Calculated properties

DFT-PBEsol run on hafnium orthosilicate (HfSiO4) (No. 3), under uniaxial strain of -1.5% in the [010] direction (remark: doubtful) finished: directional harmonic mean hole mass ⟨1/m_h*⟩⁻¹ = 3.157 m_e
DFT-PBE run on SnZnO2 (No. 156) (remark: doubtful) finished: directional harmonic mean hole mass ⟨1/m_h*⟩⁻¹ = 0.745 m_e
GLLB-SC run on CdZn3Se4 (P-43m) finished: directional harmonic mean hole mass ⟨1/m_h*⟩⁻¹ = 0.270 m_e
LAK run on MgZnCl4 (No. 115), under uniaxial strain of +1% in the [110] direction (remark: doubtful) finished: directional harmonic mean hole mass ⟨1/m_h*⟩⁻¹ = 1.781 m_e
DFT-PBEsol run on BaSr2Sn3O9 (No. 123), -1.5% biaxial strain parallel to (001) finished: directional harmonic mean hole mass ⟨1/m_h*⟩⁻¹ = 1.363 m_e, ΔE vs. the undeformed cell = 7.146 meV atom⁻¹, avg. in-plane stress (+ = tension) = -5.480 GPa
DFT-PBEsol run on 2H-copper(I) gallium oxide, +3% biaxial strain parallel to (0001) (remark: doubtful) finished: directional harmonic mean hole mass ⟨1/m_h*⟩⁻¹ = 3.402 m_e
DFT-r2SCAN run on MnZrO3 (R3c), -1% biaxial strain in the (0001) plane (remark: doubtful) finished: directional harmonic mean hole mass ⟨1/m_h*⟩⁻¹ = 5.889 m_e
PBE+D3(BJ) run on Bi4S3Te3, isolated sheet, in-plane ε_xx = ε_yy = +0.8% (remark: doubtful) finished: directional harmonic mean hole mass ⟨1/m_h*⟩⁻¹ = 0.286 m_e
GLLB-SC run on Ge2SSe (No. 11), under uniaxial strain of -1.5% in the [010] direction finished: directional harmonic mean hole mass ⟨1/m_h*⟩⁻¹ = 1.025 m_e
DFT-PBE run on tantalum(V) oxide (Ta2O5) (No. 12), +1% biaxial strain parallel to (100) finished: directional harmonic mean hole mass ⟨1/m_h*⟩⁻¹ = 1.316 m_e, ΔE vs. the undeformed cell = 1.259 meV atom⁻¹, avg. in-plane stress (+ = tension) = 1.261 GPa
DFT-PBEsol run on MgCdZn4O6 (No. 156) finished: directional harmonic mean hole mass ⟨1/m_h*⟩⁻¹ = 0.557 m_e, G_Hill = 34.16 GPa, VRH Young's modulus = 94.27 GPa, elastic stiffness coefficient c11 = 178.4 GPa, elastic stiffness coefficient c12 = 106.9 GPa
PBE+U run on CuAuBrI (Pmm2) finished: directional harmonic mean hole mass ⟨1/m_h*⟩⁻¹ = 0.206 m_e
LAK run on Sb4Se3Te3, sheet, +1.5% biaxial strain in its plane finished: directional harmonic mean hole mass ⟨1/m_h*⟩⁻¹ = 0.760 m_e
DFT-r2SCAN run on lanthanum orthoniobate (LaNbO4) (No. 115) (remark: doubtful) finished: directional harmonic mean hole mass ⟨1/m_h*⟩⁻¹ = 5.277 m_e
DFT-PBEsol run on Rb2K3Cl5 (C2/m) (remark: doubtful) finished: directional harmonic mean hole mass ⟨1/m_h*⟩⁻¹ = 1.352 m_e
MS2 run on Mg3CdZn2Se6 (P3m1) finished: directional harmonic mean hole mass ⟨1/m_h*⟩⁻¹ = 0.506 m_e